{"compound": "PdCuS2", "space_group": "No. 53", "method": "PBEsol", "θD from the mean sound velocity [K]": 201.8}
{"compound": "ordered CdSiAs0.5Sb1.5", "space_group": "No. 5", "method": "PBEsol", "θD from the mean sound velocity [K]": 239.7}